Computed values

r2SCAN+rVV10 predicts that Ta(110) on Pb2ZrTiO6(110) [perovskite (100)] (remark: this method failed a lab check: work of separation) has a work of separation of 2.28 J/m².

r2SCAN+rVV10 with HSE06 band edges gives monolayer GaTe on ZrSiS (remark: this method failed a lab check: a barrier's change between two contacts, against spectra) an electron barrier of 1.176 eV and a hole barrier of 0.946 eV.

r2SCAN+rVV10 with HSE06 band edges predicts that an InSe(0001) [P63/mmc]/LiOH(001) junction has a valence offset (film less substrate) of 0.61 eV and a conduction offset (film less substrate) of -4.46 eV.

r2SCAN+rVV10 gives Sr3SiO(100) on Ge(110) a work of separation of 1.79 J/m², a shortest distance across of 2.30 Å and an interface dipole of -2.57 eV.